DFT results

InGaBi2S6 (space group P-6m2) by MACE-MPA-0 (machine-learned potential) => cell volume per atom 25.2 Å3/atom
double perovskite Pb2MgTeO6 (space group Fm-3m), +1.5% (001) biaxial strain, out-of-plane dimension fixed by PET-OMAD-S (machine-learned potential) => lowest optical phonon frequency at Γ (imaginary shown as negative) -144.9 cm^-1
TiZrO4 (space group Cmmm), (001) biaxial strain, ε = -1% by PET-MAD-S 1.6 (machine-learned potential) => cell volume per atom 11.5 Å3/atom
TaMn2B6 (space group P6/mmm), on the lattice of TaMo2B6 by revTPSS => density of states within about 0.2 eV of the Fermi energy 0.427 states/eV per atom, spin polarization ratio near the Fermi energy 15.36 %, largest on-site spin moment 2.605 μ_B